Simulation summary

According to ωB97M-V//ωB97X-D3(BJ), gas-phase CFCl2Br fragmenting into CFClBr and atomic chlorine (remark: not checked against measurements) has a bond dissociation energy (BDE) at 0 K of 3.23 eV.

According to DFT (r2SCAN), niobium incorporated on the silicon sublattice (Nb_Si) in β-Si3N4 (defect charge of +1) has a Nb off-site displacement Δr of 0.12 Å.

According to DFT (r2SCAN), O_i in a-In-Zn-O (In:Zn = 1:3) (at a site where it rests at charge 0 as a peroxide ion, with O bonded to Zn at 1.94 Å, Zn at 2.09 Å, In at 2.42 Å, and O bonded to Zn at 2.01 Å, In at 2.16 Å, Zn at 2.50 Å) (remark: a learned potential made the glass; not checked against measurements, and a related check on crystals missed; a single hole may be bound too weakly; one site in one model) has an effective U of the defect of -0.03 eV.

According to r2SCAN+rVV10, one H2 molecule in TiO2 (amorphous) (most favorable site in one cell, center to nearest glass atom 2.45 Å before insertion, shortest contact after insertion 2.14 Å for H–O, no thermal motion) (remark: a learned potential made the glass) has a molecular Bader charge of 0.00 e, a bond length of the molecule of 0.746 Å, a displacement of the most displaced atom of the amorphous host of 0.08 Å and a deformation energy of the glass of 0.05 eV.

At the transition-state theory on optB88-vdW//r2SCAN+rVV10 level, the reaction EtI → C2H4* + I* + H* (in which further bonds part too; EtI = iodoethane) on bare Ru(0001) (1.01 nm² cell, gas at 10 Pa) (remark: r2SCAN+rVV10 missed its lab check on sticking probabilities; a lower path may exist; a structure isn't fully relaxed; its electronic state is in doubt) shows a log10 of the probability of reaction per gas-surface collision at 250 °C of 0.0.

According to scalar-relativistic PBE0, an isolated pair of neutral Cd and Sn atoms (lowest electronic state found, relative to the separate atoms) (remark: not checked against measurements) has a pair interaction energy at an interatomic distance of 2.4 Å of -0.147 eV and a pair interaction energy at an interatomic distance of 2.6 Å of -0.558 eV.

At the r2SCAN+rVV10 level, antipolar orthorhombic (Pbca) ZrO2 with Gd on 6.25% of the cation sites, Ti on 3.12% of the cation sites and compensating vacancies on 1.56% of the O sites (stress-free, one quasi-random Zr29Gd2TiO63 cell) (remark: not checked against measurements) shows a pseudocubic short-axis length of 5.063 Å, a pseudocubic lattice parameter b_pc, with a_pc ≤ b_pc ≤ c_pc of 5.089 Å and a maximum pseudocubic lattice parameter of 5.272 Å.

At the RPBE//rev-vdW-DF2 level, SiHCl2_ads on molybdenum (321) (remark: the same calculation in rev-vdW-DF2 missed its lab check) shows a formation energy (gas-phase references: HCl, SiH4, H2) of -3.29 eV.